DFT results

crystal, symmetry, system, functional, remark, result
W (tungsten), "Im-3m, No. 229", "ordered alloy with Au substituting for 1 of 16 W atoms, uncharged W₁₅Au ordered cell, symmetry Pm-3m, pulled along [100] under uniaxial stress", RPBE, -, true stress at 15% tensile strain 18.6 GPa; true stress at 17.5% tensile strain 18.0 GPa
Ga7AlAs8, F-43m, "Y on Al's site, an ordered alloy, with the pure elements as reservoirs", r2SCAN with HSE06 band edges, not checked against measurements, ΔHf (EF = E_VBM + Eg/2) -0.01 eV; preferred defect charge q with the electron chemical potential at mid-gap 0.00 e
a-InGaZnO (In:Ga:Zn = 3:1:1), -, "In atom (neighbours O at 2.02, 2.05, 2.07 and 2.16 Å; nearest metal Zn at 2.84 Å; 2.59 Å from the defect) at an O vacancy (charge +2; the missing O was bonded to 3 In and 1 Zn; nearest metals In at 2.5 Å, In at 2.6 Å, Zn at 2.7 Å, In at 2.9 Å and In at 3.4 Å)", HSE06 ΔSCF on r2SCAN geometries, "not checked against measurements; a learned potential made the glass; without the cell's charged background, about 0.2 eV higher per unit of positive charge", In 3d core-level binding energy shift relative to the In average in the defect-free film 0.57 eV
a single Pb adatom on monolayer MoTe2, -, -, transition-state theory on HSE06//r2SCAN+rVV10, "the same calculation in r2SCAN+rVV10 missed its lab check on barriers; the prefactor is assumed, and may be tenfold off; only a scale, as the barrier is under 3 kT", hop frequency per pathway in the easiest direction at 100 °C 4.3e+11 s⁻¹; hop frequency per pathway in the easiest direction at 250 °C 1.4e+12 s⁻¹; hop frequency per pathway in the easiest direction at 400 °C 2.8e+12 s⁻¹
interstitial H in amorphous In-Sn oxide (In:Sn = 9:1), -, 153-atom sample no. 3, r2SCAN + transition-state theory, "a learned potential made the glass; the activation energy is too high, to judge by measurements on In-Ga-Zn oxides", "effective activation energy of defect diffusion, charge state +1, 100 to 400 °C 1.25 eV; Arrhenius pre-exponential of the diffusivity as log10(D0 in cm²/s), q = +1, T = 100–400 °C -0.7"
InGaZnO₄ quenched into the amorphous state at 3 K ps⁻¹, -, "O atom (bonded to 2 In and 3 Zn; to 2 In and 2 Zn without the defect; 2.54 Å from the defect) at an O vacancy holding one H (charge -1; as H on metal; the missing O was bonded to 1 In, 1 Ga and 2 Zn; nearest metals Zn at 1.3 Å, Ga at 1.9 Å, Zn at 1.9 Å, In at 2.6 Å and Ga at 3.2 Å)", r2SCAN, "such values missed their lab check; a learned potential made the glass; it may ionize in a larger cell; metals trap two of the electrons, and in HSE06 such forms are almost never as stable as charge +1", C_Q(¹⁷O) 0.67 MHz; ηQ 0.61
bare β-Ga₂O₃(010), -, "ordered monolayer of the phosphonic acid C6H7O3P (R-PO(OH)2 → RPO3H* + H*, R = phenyl, H* on a surface anion), 1.46 molecules/nm², 1 per cell", r2SCAN+rVV10 on rev-vdW-DF2 geometries, "this kind of calculation missed its lab check; such changes were mostly too negative; protons moved, so the layer isn't quite the equation's product", "work function shift ΔΦ on coating (vacuum-level step, excluding band bending) 0.75 eV"
a-InGaZnO (In:Ga:Zn = 1:3:2), -, "O atom (bonded to 2 Ga and 2 Zn; to 2 Ga and 1 Zn without the defect; 2.80 Å from the defect) at an O vacancy with one H 3.6 Å away (charge -1; as H on metal; the missing O was bonded to 1 Ga and 3 Zn; the metals nearest to the vacant site are Zn at 1.2 Å, Ga at 1.6 Å, Zn at 2.4 Å, Ga at 3.0 Å and Ga at 3.5 Å)", LAK on r2SCAN geometries, "such values missed their lab check; a learned potential made the glass; metals trap two of the electrons, and in HSE06 such forms are almost never as stable as charge +1", C_Q(¹⁷O) -2.82 MHz
"Ti in place of Al at the Al₃Sc(111) / TaN(0001) (WC-type, Ta-terminated) coincidence interface", -, "site of lowest segregation energy, one solute atom per 0.87 nm², near-coincidence match of 1:4 surface cells, in-plane rotation 0°, misfit accommodated by straining TaN -1.6% and -1.6%", r2SCAN, "an idealized interface, with no sites tried inside the TaN", distance between the titanium solute and its closest aluminum neighbor 2.82 Å; distance between the titanium solute and its closest tantalum neighbor 2.84 Å; distance between the titanium solute and its closest scandium neighbor 2.94 Å; distance between the titanium solute and its closest nitrogen neighbor 3.77 Å; on-site moment of the Ti solute by Hirshfeld population analysis 0.00 μ_B; Ti solute Voronoi volume 17.3 Å3
rutile TiO2, P42/mnm, "Mo on Ti's site, charge +2, atom: O with 1 Mo at 1.84 Å and 2 Ti at 2.10 to 2.12 Å, 1.8 Å from the defect", r2SCAN, -, O Bader charge q (ground state) -1.08 e; defect-induced change in the Bader charge on oxygen 0.09 e
bilayer of GaSe-type Ga2SSe (S-Ga-Ga-Se from the bottom) on ZrS2 with its upper layer shifted 1/6 of the cell's long diagonal from AbC CbbC stacking, -, "A/B/C positions listed from the lowest plane, anions capitalized, commensurate cell from straining to a common lattice, AbC AccA is at 1/3", r2SCAN+rVV10, not checked against measurements, "energy relative to AbC AccA stacking 44.06 meV per unit cell; interlayer distance between facing atomic planes 3.422 Å; out-of-plane potential difference (top minus bottom, in vacuum) 318.7 mV"
reaction Ta(CH₃)₃Cl₂* → Ta(CH₃)₃Cl* + Cl* on Si-terminated TaSi₂(10-12) precovered with 3.9 N(CH₃)₂ per nm², -, in-plane cell area 1.53 nm², r2SCAN+rVV10//rev-vdW-DF2, the same calculation in rev-vdW-DF2 missed its lab check on clean surfaces' barriers, reaction barrier measured from the adsorbed reactant 1.31 eV; apparent activation energy relative to the gas-phase reactant 0.75 eV